DFT results

amorphous 2:1:1 indium-gallium-zinc oxide, O atom (neighbours Zn at 1.89 Å (which has 4 O), Zn at 1.96 Å (4 O), In at 2.09 Å (5 O), Zn at 2.19 Å (5 O); 2.5 Å from the defect) at an O vacancy (charge +2; the missing O was bonded to 3 In and 1 Zn; nearest metals In at 2.1 Å, In at 2.4 Å, Zn at 2.5 Å, In at 2.8 Å and Zn at 3.1 Å), 1 eV broadening applied, energy calibrant: measured ZnO peak
functional: LAK with a full core hole on r2SCAN geometries
remark: such values missed their lab check; a learned potential made the glass; includes a lasting rearrangement of the glass
peak energy of the O K-edge absorption (5th of 5 peaks): 547.1 eV